Simulation summary

| formula | space group | system | observed | functional | calculated energy band gap [eV] |
|---|---|---|---|---|---|
| rhombohedral BaSr$_{2}$Mg$_{2}$In$_{2}$ | No. 166 | - | - | SG4 | 0.00 |
| hexagonal TiZnGa | No. 187 | (11$\bar{2}$0)-oriented surface, 8.4 Å thick layer | - | rev-vdW-DF2 | 0.00 |
| monoclinic Y$_{2}$PbTe$_{4}$ | No. 12 | (001)-oriented surface, 6.8 Å thick layer | - | LDA | 0.34 |
| tetragonal SrPdMnGe$_{2}$ | No. 119 | (100)-oriented surface, 6.4 Å thick layer | - | HSE06 | 0.00 |
| TaRu | - | (010) film, about 10 Å thick, with Cu for the outermost Ru | - | PBEsol | 0.00 |
| tetragonal HfPt$_{2}$ | No. 139 | (101)-oriented surface, 12.7 Å thick layer | - | HSE06 | 0.00 |
| cubic HfS$_{2}$ | No. 227 | - | HfS2 (P-3m1): band gap 1.96 eV | M06-HF | 5.84 |
| TiMnRuSn | F-43m | - | - | PBEsol | 0.00 |
| triclinic MoAsP | No. 1 | - | - | LDA | 0.00 |
| YIrGa | Pnma | (001) surface, 11.5 Å film | - | SCAN+rVV10 | 0.00 |
| monoclinic Ag$_{5}$F$_{6}$ | No. 12 | (010)-oriented surface, 14.6 Å thick layer | - | HSE06 | 0.00 |
| Zn3Se2Te | I-4m2 | - | - | HSE06 | 1.98 |
| HfTi2Te6 | P-31m | sheet, 1 layer | - | HSE06+D3(BJ) | 0.00 |
| monoclinic Sr$_{6}$IrRhC$_{6}$P$_{4}$N$_{2}$ | No. 6 | - | - | HSE06 | 0.46 |
| hexagonal Ti$_{2}$Co$_{3}$Si | No. 194 | (10$\bar{1}$0)-oriented surface, 4.1 Å thick layer | - | PBEsol | 0.00 |
| monoclinic CsLi$_{3}$Ta$_{2}$Nb$_{2}$S$_{12}$ | No. 12 | - | - | HSE06 | 0.44 |
| Mg$_{2}$Zn$_{3}$Al$_{2}$ | - | (010) surface slab, around 10 Å in thickness, indices relative to the ordered structure's axes | - | HISS | 0.00 |
| orthorhombic HfVO$_{4}$ | No. 26 | - | - | r2SCAN | 0.23 |
| monoclinic SrZrAs$_{2}$O$_{8}$ | No. 12 | - | - | HSE06 | 5.41 |
| cubic BaZrO$_{3}$ | No. 221 | - | band gap 5.3 eV (cubic perovskite) | PBEsol | 3.16 |
| epsilon-TaN | No. 189 | - | band gap 0 eV (ε, hexagonal, a metal, no gap) | HSE06 | 0.00 |
| monoclinic MgCd$_{2}$ZnTeS$_{3}$ | No. 8 | - | - | r2SCAN | 1.54 |
| HfSe2 | C2/m | - | HfSe2 (phase not stated): band gap 1.13 eV (indirect, bulk) | HSE06+D3(BJ) | 1.17 |
| monoclinic RbO$_{3}$ | No. 14 | (010)-oriented surface, 11.3 Å thick layer | - | PBEsol | 0.21 |